Calculations on tetragonal RhPt2CuAl8 (P422) with vdW-DF-cx yield a DOS within ~0.4 eV of EF of 0.412 states/eV per atom.

With LDA, we obtain for neutral Mg on the Sc site (MgSc) in tetragonal MgSc2Al9 (P4/mmm) (48-atom cell) a DOS within ~0.4 eV of EF of 0.378 states/eV per atom.

With PBEsol, we obtain for a neutral Ir-on-V antisite in TaVMn2Ir2Al2 (P-4m2) (32-atom cell) a DOS within ~0.4 eV of EF of 0.362 states/eV per atom.

Experimentally, Nb3FeS6 (P6322) has an ordered moment of 3.8 μB (for Fe, 4.2 K). With r2SCAN, we obtain for edgarite (Nb3FeS6) (P6322) (remark: doubtful: the run may have ended in a false, metastable or unconverged electronic or spin state) a DOS within ~0.4 eV of EF of 0.281 states/eV per atom, a spin polarization around the Fermi energy of 49.46 % and a largest atomic spin magnetic moment of 1.399 μ_B.

Calculations on a Pt-for-Pd substitution (PtPd) (12-fold site) in monoclinic SrPd3Si (C2/m) (1 in 18) with r²SCAN+SOC yield a DOS within ~0.4 eV of EF of 0.376 states/eV per atom.

Calculations on hexagonal Cu3Sn (P63/mmc) with r2SCAN yield a DOS within ~0.4 eV of EF of 0.257 states/eV per atom.

With r2SCAN, we obtain for a Ga-for-Si substitution (GaSi) in rhombohedral Ca2Pd3Si (R-3m) (1 in 4) a DOS within ~0.4 eV of EF of 0.323 states/eV per atom.

With r²SCAN+rVV10, we obtain for an Ag-for-Cu substitution (AgCu) in monoclinic YCu2O4 (C2/c) (1 in 8) a DOS within ~0.4 eV of EF of 0.160 states/eV per atom, a spin polarization around the Fermi energy of 59.16 %, a net magnetic moment of the simulation cell (spin only) of 3.998 μ_B and a largest atomic spin magnetic moment of 0.578 μ_B.

With r2SCAN, we obtain for a Hg-for-Au substitution (HgAu) (site 2 of 3) in monoclinic Au3Cu (C2/m) (1 in 24) a DOS within ~0.4 eV of EF of 0.292 states/eV per atom.

Calculations on a neutral Nb monovacancy (VNb) in hexagonal NbMoN2 (P-6m2) (36-atom cell) with HSE06 yield a DOS within ~0.4 eV of EF of 0.247 states/eV per atom.

Calculations on I substituting for Te (site 3 of 6) in WMoSTe3 (Pm) (1 in 12) with optB86b-vdW yield a DOS within ~0.4 eV of EF of 0.352 states/eV per atom.

Calculations on an As-for-Fe substitution (AsFe) (next to 4 Fe and 4 Si) in cubic triiron silicide (Fm-3m) (1 in 24) with HSE06 yield a DOS within ~0.4 eV of EF of 0.278 states/eV per atom, a spin polarization around the Fermi energy of -19.50 %, a net magnetic moment of the simulation cell (spin only) of 59.37 μ_B and a largest atomic spin magnetic moment of 3.083 μ_B.

With r²SCAN+D3(BJ), we obtain for a Ga-for-Ir substitution (Ga_Ir) in Cu3Au-type VIr3 (1 in 24) a DOS within ~0.4 eV of EF of 0.622 states/eV per atom.

Calculations on a neutral In-on-Cu antisite (site 2 of 2) in MnCu4In (P63mc) (36-atom cell) with HSE06 yield a DOS within ~0.4 eV of EF of 0.181 states/eV per atom, a spin polarization around the Fermi energy of 28.19 %, a net magnetic moment of the simulation cell (spin only) of 27.47 μ_B and a largest atomic spin magnetic moment of 4.517 μ_B.

With optPBE-vdW, we obtain for a S-for-Se substitution (SSe) in monoclinic Y6Te3Se2 (C2/m) (1 in 6) a DOS within ~0.4 eV of EF of 0.637 states/eV per atom.

With r²SCAN+D3(BJ), we obtain for a neutral H interstitial defect (H_i) in tetragonal YPd6Al (P4/mmm) (32-atom cell) a DOS within ~0.4 eV of EF of 0.542 states/eV per atom.